formula & system & method & remark & result \\
\hline
amorphous Na2Si2O5 & one He atom, at one cell's bottleneck, in a ring of 4 Na, 1 Si and 5 O atoms, centred 1.21 Å from the nearest atom of the undisturbed glass, closest contact He to Na 1.92 Å & PBE0-D3(BJ) on r2SCAN+rVV10 geometries & not checked against measurements; a learned potential made the glass; bonds of the glass change & permeation barrier (highest point on the lowest-barrier path through the glass, relative to the free gas) 0.57 eV; activation energy for diffusion, from the most stable site to the top of the easiest path through the glass 0.61 eV \\
a-La$_{2}$Si$_{2}$O$_{7}$ & one He atom & r2SCAN+rVV10 & not checked against measurements; a learned potential made the glass & gas permeation barrier, taken as the maximum insertion energy along the easiest path through the glass with respect to the free gas (median of 5 supercells) 0.91 eV; E$_{perm}$ incl. ZPE (top of easiest path through the glass vs. free gas, median of 5 cells) 0.97 eV; diffusion energy barrier ΔE$_{diff}$ (top of the easiest pathway through the glass, with the lowest-energy site as zero), median value for 5 cells 0.92 eV; zero-point-corrected migration barrier (maximum along the most favorable pathway through the glass, referenced to the deepest site, median of 5 simulation cells) 0.95 eV \\
a-CaMgSi$_{2}$O$_{6}$ & one N2 molecule, at one cell's bottleneck, in a ring of 2 Ca, 1 Mg, 4 Si and 7 O atoms, centred 2.17 Å from the nearest atom of the undisturbed glass, closest contact N to O 2.43 Å & r2SCAN+rVV10 & not checked against measurements; a learned potential made the glass; bonds of the glass change & permeation barrier (highest point on the lowest-barrier path through the glass, relative to the free gas) 1.64 eV; activation energy for diffusion, from the most stable site to the top of the easiest path through the glass 2.03 eV; zero-point energy correction to the permeation barrier 0.06 eV \\
a-LaAlO$_{3}$ & one Kr atom, at one cell's bottleneck, in a ring of 2 Al, 2 La and 4 O atoms, centred 2.11 Å from the nearest atom of the undisturbed glass, closest contact Kr to O 2.54 Å & PBE0-D3(BJ) on r2SCAN+rVV10 geometries & not checked against measurements; a learned potential made the glass; bonds of the glass change; a lower path may be missing & permeation barrier (highest point on the lowest-barrier path through the glass, relative to the free gas) 4.51 eV \\
a-Ta$_{3}$N$_{5}$ & one H2 molecule, at one cell's bottleneck, in a ring of 4 Ta and 4 N atoms, centred 1.9 Å from the nearest atom of the undisturbed glass, closest contact H to N 1.90 Å & rev-vdW-DF2 on r2SCAN+rVV10 geometries & not checked against measurements; a learned potential made the glass; bonds of the glass change; for the intact gas, which may also react with the glass & permeation barrier (highest point on the lowest-barrier path through the glass, relative to the free gas) 1.56 eV; activation energy for diffusion, from the most stable site to the top of the easiest path through the glass 1.63 eV \\
a-GeO$_{2}$ & one NH3 molecule & r2SCAN on r2SCAN+rVV10 geometries & not checked against measurements; a learned potential made the glass; in some cells a lower path may be missing, or one of the path's saddles is unconfirmed, so the barrier may be too low & gas permeation barrier, taken as the maximum insertion energy along the easiest path through the glass with respect to the free gas (median of 5 supercells) 0.34 eV; diffusion energy barrier ΔE$_{diff}$ (top of the easiest pathway through the glass, with the lowest-energy site as zero), median value for 5 cells 1.39 eV \\
a-ZnSnO$_{3}$ & one Ne atom, at one cell's bottleneck, in a ring of 4 Sn, 1 Zn and 5 O atoms, centred 1.63 Å from the nearest atom of the undisturbed glass, closest contact Ne to O 2.20 Å & PBE0-D3(BJ) on r2SCAN+rVV10 geometries & not checked against measurements; a learned potential made the glass; the energy may include a settling of the glass & permeation barrier (highest point on the lowest-barrier path through the glass, relative to the free gas) 2.42 eV \\
amorphous SiO_x network with stoichiometry x = 1.75 (represented by Si$_{40}$O$_{70}$) & one N2 molecule & r2SCAN+rVV10 & not checked against measurements; the glass is a bond-switching model & gas permeation barrier, taken as the maximum insertion energy along the easiest path through the glass with respect to the free gas (median of 5 supercells) 0.98 eV; E$_{perm}$ incl. ZPE (top of easiest path through the glass vs. free gas, median of 5 cells) 1.03 eV; diffusion energy barrier ΔE$_{diff}$ (top of the easiest pathway through the glass, with the lowest-energy site as zero), median value for 5 cells 1.29 eV; zero-point-corrected migration barrier (maximum along the most favorable pathway through the glass, referenced to the deepest site, median of 5 simulation cells) 1.33 eV \\
hydrogenated amorphous SiCN with 39 atomic percent hydrogen (simulated as Si$_{36}$N$_{22}$C$_{28}$H$_{54}$) & one CO2 molecule, at one cell's bottleneck, in a ring of 14 Si, 8 C and 6 N atoms, centred 1.98 Å from the nearest atom of the undisturbed glass, closest contact O to H 2.27 Å & r2SCAN on r2SCAN+rVV10 geometries & not checked against measurements; the glass is a bond-switching model; for the intact gas, which may also react with the glass & permeation barrier (highest point on the lowest-barrier path through the glass, relative to the free gas) 0.47 eV; activation energy for diffusion, from the most stable site to the top of the easiest path through the glass 0.66 eV \\
a-GeSe$_{2}$ & one Kr atom & PBE0-D3(BJ) on r2SCAN+rVV10 geometries & not checked against measurements; a learned potential made the glass; in some cells one of the path's saddles is unconfirmed, so the barrier may be too low & gas permeation barrier, taken as the maximum insertion energy along the easiest path through the glass with respect to the free gas (median of 5 supercells) 0.83 eV \\
boron-doped amorphous silica (4 B per 15 Si, Si$_{30}$B$_{8}$O$_{72}$ supercell) & one CO2 molecule, at one cell's bottleneck, in a ring of 9 Si, 1 B and 10 O atoms, centred 1.81 Å from the nearest atom of the undisturbed glass, closest contact C to O 2.49 Å & r2SCAN on r2SCAN+rVV10 geometries & not checked against measurements; the glass is a bond-switching model & permeation barrier (highest point on the lowest-barrier path through the glass, relative to the free gas) 0.91 eV; activation energy for diffusion, from the most stable site to the top of the easiest path through the glass 1.13 eV \\
amorphous SnO2 & one H2 molecule, at one cell's bottleneck, in a ring of 4 Sn and 4 O atoms, centred 1.6 Å from the nearest atom of the undisturbed glass, closest contact H to O 1.79 Å & rev-vdW-DF2 on r2SCAN+rVV10 geometries & not checked against measurements; a learned potential made the glass; for the intact gas, which may also react with the glass & permeation barrier (highest point on the lowest-barrier path through the glass, relative to the free gas) 2.96 eV; activation energy for diffusion, from the most stable site to the top of the easiest path through the glass 3.08 eV \\